First-principles data

revPBE run on wurtzite GaAs in P63mc finished: theoretical band gap Eg = 0.20 eV; vs experimental value: GaAs (cubic, F-43m): band gap 1.42 eV (direct)
RPBE+D3 run on GeIn2O7Si in Cm, No. 8, (010)-plane biaxial strain: -2% finished: theoretical smallest direct gap = 2.863 eV
revPBE run on HfO4W in P21, No. 4, sheared by +4.5% between the [100] and [010] axes (remark: doubtful: it includes the strain energy of another functional's geometry) finished: strain energy Es = 8.359 meV per atom
MS2 run on CrLa2N2O2 in P-6m2, No. 187, 3 GPa finished: density of states within about 0.2 eV of the Fermi energy = 0.160 states/eV per atom, degree of spin polarisation around EF = 98.50 %, maximum local spin moment = 2.612 μB